Computed values

Formula  Case  Functional  Remark  ⁷¹Ga NMR quadrupolar coupling parameter C_Q [MHz]  Quadrupolar asymmetry parameter η_Q
amorphous InGaZnO4 of low density (5.53 g/cm³)  Ga atom (bonded to 5 O; 3.38 Å from the defect) at interstitial H (charge -1; as H on metal; nearest metals Zn at 1.8 Å, In at 1.9 Å, Ga at 2.6 Å, Zn at 2.7 Å and Ga at 3.4 Å)  r2SCAN meta-GGA  such values missed their lab check; a learned potential made the glass; usually not the lowest form at this charge  -20.4  0.84